r2SCAN meta-GGA predicts that SrO2 [I4/mmm] has a formation energy from the elements of -2.09 eV per atom. In the lab, it shows a formation enthalpy of -153.6 kcal/mol, or -2.22 eV/atom (298 K). r2SCAN+rVV10 predicts that a statistically disordered mixed crystal of Hf$_{0.25}$W$_{0.75}$Se$_{2}$ [P6$_{3}$/mmc, no. 194] has a formation energy from the elements of -0.73 eV per atom. r2SCAN meta-GGA gives a statistically disordered mixed crystal of NbP$_{0.767}$As$_{0.233}$ [I4$_{1}$md, no. 109] a formation energy from the elements of -1.03 eV per atom. r2SCAN+U gives a random alloy of Mo0.5Sn0.5O2 [P42/mnm] a formation energy from the elements of -2.00 eV per atom. r2SCAN meta-GGA predicts that a statistically disordered mixed crystal of Cu$_{2}$ZnSiSe$_{2}$S$_{2}$ [Pmn2$_{1}$, no. 31] has a formation energy from the elements of -0.57 eV per atom. r2SCAN meta-GGA predicts that Sr2Ru3O10 [P-1] has a formation energy from the elements of -1.68 eV per atom. r2SCAN+rVV10 predicts that BaCrC [P4/nmm, no. 129] has a formation energy from the elements of 0.03 eV per atom. r2SCAN meta-GGA predicts that a statistically disordered mixed crystal of Er$_{0.25}$Gd$_{0.75}$PdSi [Pmmn, no. 59] has a formation energy from the elements of -1.01 eV per atom. r2SCAN meta-GGA predicts that a statistically disordered mixed crystal of Cr$_{1.5}$Nb$_{0.5}$AlC [P6$_{3}$/mmc, no. 194] has a formation energy from the elements of -0.19 eV per atom. r2SCAN+rVV10 predicts that a statistically disordered mixed crystal of Zr$_{0.121}$Sn$_{0.879}$Se$_{2}$ [P$\bar{3}$m1, no. 164] has a formation energy from the elements of -0.56 eV per atom. r2SCAN meta-GGA predicts that CrPdP [P$\bar{6}$2m, no. 189] has a formation energy from the elements of -0.50 eV per atom. r2SCAN+rVV10 predicts that a statistically disordered mixed crystal of Sb$_{1.8}$As$_{0.2}$Te$_{3}$ [R$\bar{3}$m, no. 166] has a formation energy from the elements of -0.12 eV per atom. r2SCAN meta-GGA gives a statistically disordered mixed crystal of RhGa$_{0.5}$In$_{0.5}$ [Pm$\bar{3}$m, no. 221] (remark: The cell didn't keep the structure that is given, since it was strained by 4%, so its values are those of a distorted form) a formation energy from the elements of -0.58 eV per atom. r2SCAN+U gives a random alloy of Sr3VRuO7 [I4/mmm] a formation energy from the elements of -2.65 eV per atom. r2SCAN+rVV10 predicts that Ca2CoSi [Fmm2] has a formation energy from the elements of -0.26 eV per atom. r2SCAN meta-GGA predicts that chalcopyrite Ga$_{0.5}$Al$_{0.5}$P has a formation energy from the elements of -0.63 eV per atom. r2SCAN+rVV10 predicts that AmSe$_{2}$I$_{2}$ [P$\bar{1}$, no. 2] has a formation energy from the elements of -0.98 eV per atom. r2SCAN meta-GGA gives a random alloy of Ag0.633Cu0.367AlO2 [R-3m] a formation energy from the elements of -2.21 eV per atom. r2SCAN+rVV10 predicts that Ba$_{7}$LaRh$_{3}$ [R3m, no. 160] has a formation energy from the elements of -0.25 eV per atom. r2SCAN+U predicts that a statistically disordered mixed crystal of Mn$_{0.5}$Mo$_{0.5}$O$_{2}$ [P4$_{2}$/mnm, no. 136] has a formation energy from the elements of -1.98 eV per atom. r2SCAN meta-GGA predicts that a random alloy of Nb1.25Fe0.75O5 [C2/c] has a formation energy from the elements of -2.14 eV per atom. r2SCAN meta-GGA gives Ag$_{2}$CuAsS$_{4}$ [I$\bar{4}$, no. 82] a formation energy from the elements of -0.19 eV per atom. r2SCAN meta-GGA predicts that a statistically disordered mixed crystal of Ba$_{0.371}$Sr$_{0.629}$O$_{2}$ [I4/mmm, no. 139] has a formation energy from the elements of -2.08 eV per atom. r2SCAN meta-GGA predicts that AgPtF$_{6}$ [P$\bar{1}$, no. 2] has a formation energy from the elements of -1.48 eV per atom. r2SCAN meta-GGA gives a statistically disordered mixed crystal of Zr$_{0.25}$Ti$_{0.75}$ [P6$_{3}$/mmc, no. 194] a formation energy from the elements of 0.06 eV per atom. r2SCAN+U predicts that a random alloy of LuV0.5Cr0.5O3 [Pnma] has a formation energy from the elements of -3.22 eV per atom. r2SCAN+rVV10 gives C$_{2}$H$_{5}$CuO$_{4}$P [P2$_{1}$/c, no. 14] a formation energy from the elements of -0.88 eV per atom. r2SCAN meta-GGA predicts that a statistically disordered mixed crystal of Ru$_{1.5}$Al$_{2.5}$C$_{3}$ [R$\bar{3}$m, no. 166] has a formation energy from the elements of 0.22 eV per atom. r2SCAN meta-GGA gives a statistically disordered mixed crystal of Rh$_{0.5}$Al$_{3.5}$C$_{3}$ [R$\bar{3}$m, no. 166] (remark: Its Rh was calculated without spin, though such an ion may have a moment. In our three tests the state with spin was the lower, so these values may be a wrong state's) a formation energy from the elements of -0.02 eV per atom. r2SCAN meta-GGA predicts that Nd$_{2}$O$_{2}$Se [P$\bar{3}$m1, no. 164] has a formation energy from the elements of -3.30 eV per atom. r2SCAN+U predicts that a random alloy of Lu0.875Y0.125VO3 [Pnma] has a formation energy from the elements of -3.26 eV per atom. r2SCAN+U gives a statistically disordered mixed crystal of LaCr$_{0.75}$V$_{0.25}$O$_{3}$ [Pnma, no. 62] a formation energy from the elements of -3.21 eV per atom.